Simulation summary

With HSE06, we obtain for Sc8Zr2ZnHg in I4/mmm a DOS within ~0.4 eV of EF of 0.962 states/eV per atom. Calculations on CuAsTe in Pnma, #62 with PET-OMat-S (machine-learned potential) (remark: metallic, and in good metals electrons carry most of the heat; the lattice part leaves out scattering by electrons, so may be too high) yield a mean κ_lat (T = 300 K) of 5.250 W/(m K) and a directionally averaged lattice thermal conductivity at 300 K without isotope scattering of 5.317 W/(m K).